First-principles data

Zn$_4$Si$_3$GeO$_{12}$ (space group R3) by GGA-PBEsol => static dielectric constant κ 21.2
Cu3ScIn2O6 (space group C2/m) by GGA-PBEsol (remark: doubtful) => static dielectric constant κ 10.8